DFT results

Mg3ZnO4 (Imm2), +2% uniaxial strain along [100] by PBE => m_e* 0.31 m_e
HfGe2TiO8 (C2/m) by r2SCAN => m_e* 0.55 m_e
anatase TiO2 by mBJ => m_e* 0.86 m_e; vs experiment: electron mass 1 m_e (anatase, smallest effective mass, slightly oxygen-deficient)
zinc-blende GaP (F-43m) by PBE (remark: doubtful) => m_e* 0.10 m_e; vs experiment: electron mass 0.25 m_e (n-type, cyclotron mass, B along [100], pulsed-field cyclotron resonance)
GaAl3P3As (Cm) by PBEsol+D3(BJ) (remark: doubtful) => m_e* 0.33 m_e
ScAsO4 (I-4) by optB86b-vdW+U => m_e* 0.96 m_e
MnPSe3 (R-3), +1.5% shear strain between [11-20] and [1-100] by LDA (remark: doubtful) => m_e* 1.51 m_e
HgZn5S3Se3 (P3m1) by PBE => m_e* 0.10 m_e
Ba2TiSnO6 (Amm2), +0.8% uniaxial strain along [100] by GLLB-SC => m_e* 0.43 m_e
SnSi3CGe3 (Cm), -2.25% biaxial strain in the (001) plane by PBE (remark: doubtful: the gap is so narrow that the bands may be inverted) => m_e* 0.25 m_e
HfAuAl (F-43m) by WC => m_e* 0.31 m_e
Li7NbO6 (R3), +1% biaxial strain in the (10-10) plane by PBEsol (remark: doubtful) => m_e* 2.53 m_e
YInGa2O6 (P-3m1) by PBEsol => m_e* 0.29 m_e
Hf2ZrTiO8 (P-42m) by r2SCAN (remark: doubtful) => m_e* 2.04 m_e
Cs2PbSnF6 (P4/mmm) by LDA => m_e* 0.38 m_e
Ag2PdBr4 (P4/mmm) by AM05 (remark: doubtful: the gap is so narrow that the bands may be inverted) => m_e* 0.57 m_e
Al5Cl9 (R-3c), at 6 GPa by PBEsol => m_e* 0.44 m_e
CdSnO3 (R32) by PBEsol => m_e* 0.15 m_e
TiRuO3 (R-3) by r2SCAN => m_e* 1.08 m_e
SnSi2O6 (C222), on the lattice of GeSi2O6 by PBE => m_e* 0.67 m_e
monoclinic HfO2 (P21/c) by r2SCAN => m_e* 1.37 m_e
Al5P4As (Imm2) by optB88-vdW (remark: doubtful) => m_e* 0.34 m_e
GeSi2N4 (P21/m), +1.5% biaxial strain in the (001) plane by GFN1-xTB (tight binding) => m_e* 1.23 m_e
monoclinic In2Ge2O7, at 6 GPa by rSCAN => m_e* 0.27 m_e